SnGe3Se2Te2 (Pm); rev-vdW-DF2 (remark: doubtful: the gap is so narrow that the bands may be inverted); hole mass (harmonic mean over directions): 0.257 m_e
CaRuO3 (I4/mcm), on the lattice of SrRuO3; PBEsol; density of states within about 0.2 eV of the Fermi level: 0.665 states/eV per atom; spin polarisation near the Fermi level: -27.88 %; largest spin moment on one atom: 1.145 μB
MnFe3 (P4/mmm); r²SCAN; density of states within about 0.2 eV of the Fermi level: 0.856 states/eV per atom; mean Fermi velocity: 3.292 10⁵ m/s; spin polarisation near the Fermi level: -70.18 %; largest spin moment on one atom: 3.483 μB
LuCrGe2 (Cmcm); PBE (remark: doubtful: it includes the strain energy of another functional's geometry); energy of formation: -0.18 eV per atom
BaSrCrBiSe6 (F-43m); PBE; density: 5.472 g/cm³; mean distance to the nearest neighbour: 2.749 Å; lattice constant a: 10.52 Å; mean distance from the Se site to its first shell of neighbours: 2.463 Å
SnSi3O8 (C2); PBE; energy of formation: -2.26 eV per atom
Na3LiS4 (P-6m2), -3% uniaxial strain along [0001], other dimensions held; PBEsol (remark: doubtful); static permittivity: 8.7
fluorite-type titanium hydride; SevenNet-l3i5 (machine-learned potential) (remark: without LO-TO splitting); top optical phonon: 1257 cm⁻¹
AuAsH4 (Cmmm), at 4.5 GPa; optB88-vdW (remark: doubtful: the k-mesh, or the interpolation on it, may be too coarse); density of states within about 0.2 eV of the Fermi level: 0.149 states/eV per atom
DyY (R-3m); LDA (VWN); net moment: 2.35 μB per atom
Li3Ag3Sn2 (R3m), -0.5% uniaxial strain along [1-100]; PBE; volume: 18.3 Å³ per atom
AlBNP (P-6m2); vdW-DF-C09; lowest optical phonon at the zone centre (negative if imaginary): 54.04 cm⁻¹
Si5C3 (P-43m), -3% biaxial strain in the (001) plane; PBE; density: 2.991 g/cm³; mean distance to the nearest neighbour: 1.972 Å; shortest distance from C to its first shell of neighbours: 1.942 Å; longest distance from C to its first shell of neighbours: 1.956 Å; strain normal to the (001) plane: 2.147 %
In7GaAsSb7 (Cm); PET-OMat-S (machine-learned potential) (remark: without LO-TO splitting); top optical phonon: 213 cm⁻¹
Ba2CaAs2 (Cmc21); PBEsol; mean electron mass: 0.38 electron masses
barium manganate(V) (Ba3Mn2O8) (R-3m); r²SCAN; energy of formation: -2.59 eV per atom